DFT results

Ge2SeS (space group Pmc21); r²SCAN+rVV10; shear modulus: 22 GPa; Young's modulus: 53 GPa
AgAsO3 (space group R-3); HSE; complexity factor of the holes in HSE06: 9.8; hole mass in HSE06, in the lightest direction: 1.03 mₑ; hole mass in HSE06, in the heaviest direction: 2.45 mₑ; least vertical distance from the holes' band to the next, near its edge, in HSE06: 0.00 eV; assured complexity factor of the holes in HSE06: 5.8; assured density-of-states mass of the holes in HSE06: 5.32 mₑ
Nb5Sb4 (space group I4/m); r²SCAN; phonon-limited resistivity at 300 K along the best direction in r2SCAN: 42.05 μΩ cm; ratio of the highest to the lowest resistivity by direction in r2SCAN: 1.47; phonon-limited resistivity at 77 K by Ziman's formula in r2SCAN: 8.21 μΩ cm; rise of the phonon-limited resistivity with temperature at 300 K in r2SCAN: 0.363 % per K; Drude lifetime of the electrons at 300 K in r2SCAN: 12.0 fs; plasma energy in r2SCAN: 2.76 eV
PuNi3-type YNi3; r²SCAN, for the best-conducting or the mean polarisation; energy of the lowest plasmon for the best-conducting or the mean polarisation: 10.35 eV
Y3Ge4 (space group Cmcm), (114) slab; r²SCAN; work function: 3.57 eV
LaMg5Ga2 (space group Immm); r²SCAN; density: 3.60 g/cm³; energy above competing phases: 29 meV/atom; cohesive energy: 2.57 eV/atom; states at Fermi level: 0.36 per eV per atom
SrCdBi2 (space group I4/mmm), (102) slab; r²SCAN; surface energy: 0.49 J/m2
Zr5AuIn2 (space group P4/mmm); GGA-PBEsol; shear modulus: 44 GPa; Young's modulus: 116 GPa